With HISS+SOC, we obtain for CsKAg2O4 (#5) a polycrystalline shear wave velocity of 1.443 km/s and a Debye temperature from elastic constants of 168.7 K. With PBEsol, we obtain for Ru2CuAl (#47) a polycrystalline shear wave velocity of 3.223 km/s and a Debye temperature from elastic constants of 458.4 K. With HSEsol, we obtain for AuBiW2O8 (#2) a polycrystalline shear wave velocity of 2.213 km/s and a Debye temperature from elastic constants of 308.6 K. Calculations on LaScV2O8 (I-4m2) with PBEsol yield a polycrystalline shear wave velocity of 3.122 km/s and a Debye temperature from elastic constants of 441.3 K.